Calculated properties

Within HSE06 hybrid DFT, ordered ZnGa1.25Al0.75O4 (R-3m) is found to have a computed lowest direct bandgap of 4.98 eV.

V2P2O7 (C2/m) was studied in r²SCAN+U, where its calculated density equals 3.71 g/cc and its energy above the convex hull of competing phases equals 23 meV per atom.

Cs1 La1 S2 (R-3m) was studied in r²SCAN+rVV10, where its mean atomic volume equals 32.3 Å³/atom.

Within r²SCANh, Al1 In1 Te3 (Cc) (remark: without LO-TO splitting) is found to have a highest optical phonon frequency at Γ of 341 1/cm.

Ge2SbAs3 (Pbam) was studied in r²SCAN+rVV10, where its formation energy per atom equals -0.05 eV/atom.

F2 H1 Tm1 (Pnma) was studied in r2SCAN meta-GGA, where its calculated density equals 7.60 g/cc.

B2 Ba1 Hf1 O6 (R-3) was studied in HSE06 hybrid DFT, where its computed lowest direct bandgap equals 6.60 eV.

Within linear response in r²SCAN, Mo1 Tc7 Zr4 (P-3m1) (spin-orbit: if heavy) is found to have a r2SCAN e-ph coupling parameter λ (incl. SOC correction, if any) of 1.36.

Bi4 O8 Te1 W1 (P-42m) was studied in r²SCAN with the gap of HSE06, with independent particles, where its optical constant k of the film at 248 nm equals 1.68 and its optical constant n of the film at a wavelength of 248 nm equals 2.40.

Within r²SCAN+rVV10, Au1 Ba2 P1(1 1 0) (Fm-3m) is found to have an E_surf of 0.70 J/m^2.

Within HSE06 hybrid DFT, Al1 B1 Fe1 O12 P3 (P-3) (temperature: 300) (remark: without scattering by spins) is found to have a direction-averaged LTC in the isotopically pure limit at room temperature (phonon BTE at the HSE06 level) of 5.62 W m⁻¹ K⁻¹.

Cu2 Ge1 S1 Te3 Zn1 (Cm) was studied in r²SCAN+rVV10, where its computed band gap Eg equals 0.00 eV.

Mg4 N12 P6 Te1(11-20) (P63mc) was studied in r2SCAN meta-GGA (remark: may be polar), where its E_surf equals 1.27 J/m^2.

Within r2SCAN meta-GGA, Bi1 Rb1 Sn1 (I-42d) is found to have a r2SCAN high-frequency relative permittivity of 15.09.

Within r2SCAN meta-GGA, B1 Bi1 Cu2 S4(11-21) (P3121) is found to have an E_surf of 0.35 J/m^2.

Within r2SCAN meta-GGA, Zr3Zn (P4/mmm) (spin-orbit: if heavy) is found to have an ω_log (r2SCAN, with any SOC correction) of 12.2 meV, a clean-limit λL (r2SCAN, SOC-corrected where applicable) of 60 nm, a r2SCAN superconducting coherence length in the clean limit, including any spin-orbit correction of 71 nm, a r2SCAN Fermi-surface spread of the superconducting gap Δk, including any spin-orbit correction of 34 % and a λ⟨ω²⟩ (r2SCAN, with any SOC correction) of 165 meV².

Li2H (R-3m) was studied in r²SCAN+D3, where its formation energy per atom equals -0.29 eV/atom.

Cs1 Ge3 Hf3 O16 Rb2 Ta1 (Cm) was studied in PBE0, where its formation energy per atom equals -2.63 eV/atom.

Within r²SCAN, for the best-conducting or the mean polarisation, Li4Bi2O (Cmmm) (wavelength: 633, thickness: 10) (remark: above a zero of ε1 at 4.00 eV that is too damped to count) is found to have an energy of the first plasmon for the polarisation of highest conductivity or averaged over polarisations of 10.61 eV.

Within HSE06 hybrid DFT, chromium(IV) oxide (Pbcn) is found to have a computed band gap Eg of 0.00 eV.

bismuth vanadium tetraoxide (C2) was studied in r2SCAN meta-GGA, where its computed band gap Eg equals 3.26 eV.

Experimentally, TiO2 (phase not stated) has a density of 4.3 g/cm³. Experimentally, TiO2 (rutile, P42/mnm) has a cohesive energy of 458 kcal/mol. TiO2 (C2/m) was studied in r2SCAN meta-GGA, where its calculated density equals 3.50 g/cc, its energy above the convex hull of competing phases equals 38 meV per atom and its cohesive energy Ec equals 6.74 eV/atom.

Within r2SCAN meta-GGA, Ge2 O4 Sc4 Te1 (C2/c) (spin-restricted) is found to have a formation energy per atom of -2.61 eV/atom.

Within derived from Boltzmann transport at a constant relaxation time (r²SCAN's bands fitted to HSE06's, with spin-orbit coupling), and from Boltzmann transport with scattering in proportion to the density of states (r²SCAN's bands fitted to HSE06's, with spin-orbit coupling), Bi1 La2 O2 (Cmce) (temperature: 300, bands: hse06) is found to have a zero-doping Seebeck coefficient α at room temperature on which the constant-τ and τ⁻¹ ∝ DOS models agree of 272 μV K⁻¹.